Calculated properties

## Zr3GaC(011) surface (Cmcm), Zr termination above Zr and Zr
r2SCAN meta-GGA results
outer atoms move out from slab middle (Zr): -0.20 Å

## ScHfN2(100) surface (P4/mmm), half a layer of HfN termination above ScN
r2SCAN meta-GGA results
outer atoms move out from slab middle (Hf): -0.24 Å
outer atoms move out from slab middle (N): -0.09 Å

## L12 Cu3Zn(110) surface, half a layer of Cu termination above CuZn
r2SCAN meta-GGA results
outer atoms move out from slab middle (Cu): -0.22 Å

## GdPd2Ge2 (I4/mmm), (101) surface, ending in half a plane of Gd over Pd
r2SCAN meta-GGA results
outer atoms move out from slab middle (Gd): -0.44 Å

## PtIn2(110) surface (Fm-3m), half a layer of PtIn2 termination above PtIn2
r2SCAN meta-GGA results
outer atoms move out from slab middle (Pt): -0.20 Å
outer atoms move out from slab middle (In): -0.07 Å

## NdNi2Sn2(101) surface (P4/nmm), Nd termination above NiSn
r2SCAN meta-GGA results
outer atoms move out from slab middle (Nd): -0.37 Å

## NdCo2B2(103) surface (I4/mmm), Co termination above NdB2
r2SCAN meta-GGA results
outer atoms move out from slab middle (Co): -0.20 Å

## SrCa8Sb6(11-23) surface (R-3), 3 Ca termination above 3 Sb
r2SCAN+rVV10 results
outer atoms move out from slab middle (Ca): -0.10 Å